[r²SCAN] SrW4Re2N9 (Amm2, #38): volume per atom = 12.3 Å^3/atom
[r²SCAN+U+rVV10] Ni2CrCl6 (C2/m, #12): volume per atom = 20.8 Å^3/atom
[r²SCAN] Nb3O4N2 (I4/mcm): volume per atom = 12.4 Å^3/atom
[r²SCAN+rVV10] Cs2MgS2 (P-4m2, #115), spin-paired calculation: volume per atom = 30.1 Å^3/atom